Calculations on CdAs2 (No. 98) (-1.6% (100) biaxial strain) with DFT-r2SCAN yield a computed band gap of 0.6 eV. Experiment gives unstrained CdAs2 (tetragonal, I4122) a band gap of 1.0 eV.
Calculations on a 2D sheet of ZrO2 with DFT-HSE06 yield an E_vac − E_VBM of 8.9 eV.
With DFT-PBEsol, we obtain for TiIr2Al5 (No. 139) an enthalpy of formation of -0.6 eV per atom.
With DFT-r2SCAN, we obtain for tetragonal KNbO3 (strained +3.6% in shear between [110] and [001]) (remark: doubtful: the cells may differ in a second way, such as a distortion that only some of them made, so their differences needn't come from the stated change) an electron effective mass of 0.55 m_e.
Calculations on LuHBrI (P3m1) with revPBE0 yield a computed band gap of 4.9 eV.
Calculations on PdGa2F5 (No. 123) with SevenNet-l3i5 (machine-learned potential) yield an enthalpy of formation of -1.4 eV per atom.
Calculations on RuPd2NiSi4 (Pm) with DFT-HSE06 yield a computed band gap of 0.0 eV.
With DFT-HSE06, we obtain for MoTiSe4 (No. 65) a computed band gap of 0.0 eV.
Calculations on CsFeSb (P4/nmm) with PBEsol+SOC yield a density of states within about 0.2 eV of the Fermi energy of 1.189 states/eV per atom, a maximum atom-resolved spin moment of 2.221 Bohr magnetons and a maximum on-site orbital magnetic moment (absolute value) of 0.107 Bohr magnetons.
Calculations on Ag8Al3Ga3 (Pm) (Pm order with 67% unlike pairs) with r2SCAN+D4+SOC (remark: doubtful: it includes the strain energy of another functional's geometry) yield an enthalpy of formation of 0.0 eV per atom.
Calculations on C2H12B2N2 (No. 14) with SCAN yield a computed Eg^dir of 6.809 eV.
With DFT-r2SCAN, we obtain for ZnSnGePAs (No. 1) a d_max from Sn to its first coordination shell of 2.684 Å.
Calculations on MgV2O4 (Cmcm) (spins alternating (010) planes) with HSE12s (remark: doubtful) yield a computed band gap of 3.3 eV.
Calculations on Ta4FeCu3 (No. 123) (in the unit cell of Zr4FeCu3) with DFT-r2SCAN yield a polycrystalline transverse sound velocity of 1.188 km/s and a θD from the mean sound velocity of 155.6 K.
With DFT-r2SCAN, we obtain for V3Hf2Ta3C8 (No. 10) an enthalpy of formation of -0.7 eV per atom.
Calculations on famatinite-type In3GaAs4 (I-42m) (-1.5% uniaxial strain along [001]) with BEEF-vdW yield an elastic strain energy of 0.921 meV atom⁻¹ and an applied uniaxial stress (σ > 0 for tension) of -0.670 GPa.
With DFT-HSE06, we obtain for Ba2GaNbO6 (No. 225) a mean atomic volume of 13 A^3/atom.
With PET-OMat-S (machine-learned potential), we obtain for La4PtPS2 (No. 10) an enthalpy of formation of -1.7 eV per atom.
Calculations on Nb5WCo4 (No. 123) (ε_[001] = -0.75%, uniaxial) with r2SCAN+SOC yield a density of states within about 0.2 eV of the Fermi energy of 1.020 states/eV per atom.
With DFT-r2SCAN, we obtain for PtCu15 (No. 187) a bulk elastic modulus of 168 GPa.
Calculations on K2NiPbO4 (No. 10) (spins antiparallel between neighbouring (001) planes) with HISS yield a magnetization M of 0.0 μ_B/atom.
With PBEsol+SOC, we obtain for SrFeSn3 (I4mm) a density of states within about 0.2 eV of the Fermi energy of 0.713 states/eV per atom, a maximum atom-resolved spin moment of 1.677 Bohr magnetons and a maximum on-site orbital magnetic moment (absolute value) of 0.064 Bohr magnetons.
With PET-OMAD-S (machine-learned potential), we obtain for Sr2HgAsSb (No. 36) an enthalpy of formation of -0.9 eV per atom.
With PET-OMat-S (machine-learned potential), we obtain for Y3SiN (No. 63) ((001) biaxial strain, ε∥ = +1%, ε⊥ = 0) an elastic strain energy of 2.282 meV atom⁻¹ and a mean in-plane stress (negative in compression) of 1.716 GPa.
With DFT-PBEsol, we obtain for Nb5MoSi2 (No. 115) an enthalpy of formation of -0.4 eV per atom.
With PBEsol+D3(BJ), we obtain for TlOBr (No. 59) a G_VRH of 17.81 GPa, a VRH-averaged elastic modulus E of 47.13 GPa and an isotropic Poisson ratio (VRH) of 0.323.
Calculations on Ga7AlSe5S3 (P3m1) (+6.75% shear strain between [1-100] and [11-20]) with rev-vdW-DF2 yield a directionally averaged hole effective mass (harmonic mean) of 0.296 m_e, an elastic strain energy of 12.05 meV atom⁻¹ and a τ of 2.396 GPa.
Calculations on MnP-type VS (ε_[100] = -0.8%, uniaxial) with DFT-r2SCAN yield a d_max from V to its first coordination shell of 2.521 Å.
With PET-OMat-S (machine-learned potential), we obtain for Hg6Zn4Se2TeS7 (Pm) (remark: without LO-TO splitting) a highest Γ-point phonon frequency of 298 1/cm.
Calculations on ScPt2Cu (P4/mmm) with PET-OMAD-S (machine-learned potential) yield a second-order elastic constant C44 of 94.35 GPa, an isotropic Poisson ratio (VRH) of 0.298, a longitudinal wave speed cL in a polycrystal of 4.533 km/s, a polycrystalline transverse sound velocity of 2.433 km/s and a θD from the mean sound velocity of 329.6 K.
Calculations on CoPtNi2Si4 (No. 107) ((001) biaxial strain, ε∥ = +2.4%, ε⊥ = 0) with DFT-r2SCAN yield a computed band gap of 0.0 eV.
Calculations on Ta4Mn (No. 87) with PET-OMat-S (machine-learned potential) yield a mean atomic volume of 17 A^3/atom.